Calculated properties

* CaScCu2Ge2 in P-3m1: DFT-HSE06 bulk modulus B 74 GPa
* rutile SnO2 in P42/mnm, at 15 GPa: GLLB-SC electron effective mass m* 0.27 mₑ [measured: SnO2 (P42/mnm) at ambient pressure: electron mass 0.3 m_e (density-of-states)]
* Ti6Ge2Si in P-62m, hexagonal: DFT-PBEsol bulk modulus B 144 GPa
* MgZnSi2As4 in Pc, monoclinic: PET-OMat-S (machine-learned potential) ΔHf -0.24 eV/atom